Crystal & Case & Method & Remark & F 1s binding energy (referenced to the vacuum level of the adsorbate-free surface, calibrated to one measured line) [eV] \\
\hline
clean m-HfO$_2$(001) & F atom (bonded to 2 Hf of the surface) of reacted BF3 (split into BF2 (on Hf and O) and F (on Hf)), adsorption density 0.95 nm⁻² & r2SCAN ΔSCF on r2SCAN+rVV10 geometries & its lab check passed, but had no case like this; the surface is metastable, as it has a lower form; other products may be lower & 690.50 \\